r2SCAN with independent particles and G0W0's gap, where absorption reaches 1 per μm gives Ag2SnTe2Se [Cmc21] (gap: G0W0, wavelength: 248, thickness: 500) a photon energy at which absorption reaches 1 per μm of 0.47 eV.
HSE06 hybrid DFT gives cubic BAs [F-43m] a net magnetic moment of 0.0 μB per atom.